Simulation summary

With r2SCAN+U, we obtain for Ca4NiO5 (space group P-3m1) (remark: the magnetic order is undecided) a net magnetic moment μ of 0.2 μB per atom.